DFT results

When Ta$_{2}$W$_{9}$Mo (space group No. 164) is calculated with EAM (force field), the volume is 16.1 Å³/atom.

We ran PBEsol on the (100) surface of MgMnCu2S4 (space group I-42m) (10.6 Å film) and found that its work function is 5.10 eV.

When Zn substituting for Hg in Cu2HgSiS4 (space group Pmn21) (1 in 4) is calculated with PBEsol+D3, the substitution energy is -0.84 eV.

We ran MACE-MPA-0 (machine-learned potential) on the neutral $\mathrm{V_{As}}$ defect (site 1 of 2) in Al$_{3}$P$_{2}$As (space group No. 6) (vs. pure elements, 48 atoms/cell) and found that its defect formation energy is 3.25 eV.

We ran PBEsol on Zn$_{4}$RuO$_{6}$ (space group No. 167) and found that its volume is 11.6 Å³/atom.

We ran DD-r²SCANH on the $\mathrm{Cd_{Cu}}$ defect in CsK$_{4}$CuO$_{2}$Se (space group No. 123) (on 1 of 4 sublattice sites) and found that its theoretical widest gap near the Fermi level is 2.067 eV, its net spin moment of the cell is 1 μB and its largest spin moment on one atom is 0.115 μB.

We ran DD-r²SCANH on the $\mathrm{O_{F}}$ defect (next to 8 F, 1 La, 1 Na and 2 Sr) in NaSrLaF$_{6}$ (space group No. 143) (dopant: O, 8.33%) and found that its theoretical gap between filled and empty levels is 7.516 eV, its net spin moment of the cell is 1 μB and its largest spin moment on one atom is 0.928 μB.

We ran HSE06 on CsAgO (space group I4/mmm) and found that its shear modulus (Hill average) is 8.62 GPa, its Young's modulus (Hill average) is 22.99 GPa, its elastic constant C11 is 38.90 GPa, its elastic constant C12 is 15.60 GPa, its elastic constant C13 is 14.91 GPa and its elastic constant C33 is 38.37 GPa.